At the r2SCAN ΔSCF on r2SCAN+rVV10 geometries level, a surface Ru atom (bonded to H and 9 Ru, and to Si of the adsorbate; 1.2 Å below the adsorbate-free surface's top heavy atom) beside reacted SiH3(NMe2) (split into C2H7NSi (on Ru) and 2 × H (on Ru)) on (2×2)-O_hcp/Ru(0001) at θ_O = 0.25 (coverage 0.99 per nm²) (remark: its lab check passed, but had no case like this; other products may be lower) shows a core-level Ru 3d5/2 binding energy (from the Fermi level, calibrated to one measured line) of 279.70 eV, a core-level Ru 3d5/2 binding-energy shift (relative to the substrate's own line) of -0.30 eV, an initial-state part of the Ru 3d5/2 shift (relative to the substrate's own line) of -0.40 eV and a final-state (screening) part of the Ru 3d5/2 shift (relative to the substrate's own line) of 0.10 eV.
According to B3LYP-D4/C-PCM with 12 explicit outer waters, the [Pb(C₆H₅N₃)(H₂O)₄]²⁺ complex in water (roughly square pyramidal, singlet, ligand bound by 1 ring N, protonated at ring N; ligand, in any protonation state: benzotriazole) has a mean bond length from Pb to the ligand's ring N of 2.649 Å, a mean bond length from Pb to water of 2.582 Å, a number of hydrogen bonds donated to the outer waters of 7 and a number of hydrogen bonds accepted from the outer waters of 3.
At the r2SCAN+rVV10//rev-vdW-DF2 level, CHCHCHCC* → CHCHCH* + C2* on Al-terminated θ-CuAl₂(001) (remark: not checked against measurements) shows a reaction energy (each species adsorbed separately) of 0.49 eV.
At the r²SCAN level, an excess V atom in non-crystalline SiO₂ (charge +1, mean over cells) (remark: a learned potential made the glass) shows a Bader charge of V (at the transition state of migration) of 0.95 e, a net spin moment (at the transition state of migration) of 4 μB, a distance from V to its nearest atom (at the transition state of migration) of 2.16 Å and a strain energy of the glass (at the transition state of migration) of 0.58 eV.
According to HSE06, the H interstitial at SiO₂/4H-SiC interfaces on the two polar faces (1.5 Å into the amorphous SiO2 from interface 2, the C face, (000-1), of 4H-SiC against SiO2, bonded to 2 O at charge +1, bonded to 1 O at charge -1) (remark: one site in one model; includes a wider rearrangement of the stack; the H stays a proton, with its electrons on the stack's own atoms; not converged with the cell's size; its depth differs with its charge; this method missed its lab check; includes rebonding) has a mass-weighted displacement ΔQ between the charge states (+1/-1) of 15.5 amu^½ Å.
At the r2SCAN on HSE06 geometries level, interstitial oxygen in ferroelectric orthorhombic HfO₂ (charge +1, spin 1/2, about C1 symmetry, nucleus: Hf with 7 O at 2.03 to 2.25 Å, 4.56 Å from the atom with the most spin) (remark: this charge is never the stable one; the electron may be partly the host's own; the isotropic part lacks core polarization) shows an isotropic ¹⁷⁷Hf hyperfine coupling a of 6.86 MHz and an axial ¹⁷⁷Hf hyperfine coupling b (A∥ = a + 2b) of 1.13 MHz.
At the CCSD(T)//ωB97X-D3(BJ) level, the gas-phase dissociative ionization e⁻ + AlCl2(NMe3) → AlCl(NMe3)⁺ + Cl + 2 e⁻ (remark: not checked against measurements) shows a thermochemical threshold energy at 0 K of 10.66 eV.
According to r2SCAN+rVV10, the etch step (*Si)2(*SiF)SiF → (*Si)2SiF2 + *Si (F moving from its neighbour; once the site has reacted with 1 F2) on dimer-reconstructed clean (100) surface of silicon, p(2×2) with buckled dimers (1.18 nm² cell) (remark: not checked against measurements; other bonds change too) has a reaction energy (to the product, at the best site found) of 1.46 eV.
According to PBEsol on HSE06 geometries, copper incorporated on the silicon sublattice in 4H-SiC (4H polytype, charge 0, spin 3/2, on the hexagonal site of Si, about C3v symmetry, nucleus: Si with 4 C at 1.86 to 1.90 Å, 3.1 Å from the atom with the most spin, mean of 3 alike) has a net spin on the atom (in its Voronoi cell) of 0.017 electrons.
At the r2SCAN+rVV10//rev-vdW-DF2 level, the reaction Al(EtCp)(CH3)* → Al(EtCp)* + CH3* on Al/Ir-terminated IrAl(110) (remark: the same calculation in rev-vdW-DF2 missed its lab check; close to its periodic image, so may depend on the cell's size; a lower path, on which other bonds change too, may exist; a much lower path may exist) shows an activation barrier from the adsorbed reactant of 1.80 eV.
At the LAK on r2SCAN geometries level, an O atom (bonded to 1 In, 1 Ga and 1 Zn; 3.68 Å from the defect) at an O vacancy holding two H (charge 0; as two H on metals; the missing O was bonded to 2 In and 2 Ga; nearest metals Ga at 1.7 Å, Ga at 2.2 Å, In at 2.4 Å, In at 2.4 Å and Zn at 3.6 Å) in In-Ga-Zn oxide (amorphous, 4:2:3 metal atomic ratio) (remark: such values missed their lab check; a learned potential made the glass) shows a quadrupole coupling C_Q of ¹⁷O of 5.18 MHz.
According to r2SCAN+rVV10 with HSE06 band edges, the molybdenum interstitial in rhombohedral Sb₂Te₃ (remark: an unsure finite-size correction; a lower state may be missing; unreliable, as a larger cell changes the relaxation energy greatly; this method missed its lab check on levels) has a relaxation energy (electron capture at charge +1) of 0.17 eV.